Simulation summary

Task: estimate the ωB97M-V//r²SCAN+rVV10 result for isopropoxodimethylaluminium adsorbed on methylated amorphous SiO2 (a model of SiOCH), with 2.8 Si-CH3 and 1.4 OH per nm² (1.45 nm² cell) (remark: not checked against measurements; one patch of a glass that a learned potential made; the slab may have a lower form).
Answer: molecular adsorption energy (negative if bound) -1.58 eV